First-principles data

Calculations on Hg2Sb3Br (C2/c) with r2SCAN+rVV10 yield a calculated direct band gap with SOC of 1.19 eV. With r2SCAN, we obtain for BiPd8Ba3 (R3m) a density of states at the Fermi level with spin-orbit coupling of 0.53 per eV per atom. With r2SCAN+rVV10, we obtain for BaGeSiS4 (P21/m) an elastic shear modulus of 14.4 GPa, a Young's modulus of 37.3 GPa, a Poisson's ratio of 0.29, a mass density of 3.42 g/cm³, an incompressibility K of 28.1 GPa and an AU of 3.8. Calculations on HfEr2S5 (Pnma) with r2SCAN yield a DOS effective mass md* of the conduction band of 0.78 m_e, a NC (300 K) of 1.7e+19 cm⁻³, an energy separation to the next conduction band of 0.34 eV, a hole mass of 0.74 m_e, a mh* (DOS) of 0.72 m_e and a Nv at 300 K of 1.5e+19 cm⁻³. With r2SCAN, we obtain for Rb2Pb2C3O9 (I213) a mean atomic volume of 15.2 Å3/atom. With r2SCAN, we obtain for WCo2Ni6 (C2/m) a W 5d partial density of states at the Fermi level per eV per W atom of 0.70, a Co 3d partial density of states at the Fermi level per eV per Co atom of 1.05 and a Ni 3d partial density of states at the Fermi level per eV per Ni atom of 0.85. Calculations on CoMgF4 (I-42m) with r2SCAN+U yield an electric field gradient (EFG) Vzz at magnesium nuclei of -1.46 ×10²¹ V/m², an EFG asymmetry parameter η at the Mg site of 0.77, a magnitude of the Mg quadrupole coupling constant of 7.05 MHz, a max. NQR freq. (Mg) of 1.94 MHz, an electric field gradient (EFG) Vzz at cobalt nuclei of -6.61 ×10²¹ V/m² and an EFG asymmetry parameter η at the Co site of 0.39. Calculations on Ba(SeH)I (C2/m) with r2SCAN+rVV10 yield a DOS effective mass md* of the conduction band of 2.2 m_e, a NC (300 K) of 8.3e+19 cm⁻³, an energy separation to the next conduction band of 0.37 eV, a hole mass of 4.1 m_e, a mh* (DOS) of 6.0 m_e and a Nv at 300 K of 3.7e+20 cm⁻³. With r2SCAN+U, we obtain for Mn3BiO8 (P4332) a CBM effective mass of 1.40 m_e. Calculations on FrGdGeS4 (P212121) with r2SCAN+rVV10 yield an absolute value of the spin moment μS at the Gd site (SOC included) of 6.95 μB. With r2SCAN+rVV10, we obtain for NpZn2RbCl8 (R-3) a mean atomic volume of 27.0 Å3/atom. With r2SCAN, we obtain for CaPt2Al2 (I4/mmm) an avg. Bader charge (Ca) of 1.45 e, an avg. Bader charge (Pt) of -2.70 e and an avg. Bader charge (Al) of 1.97 e.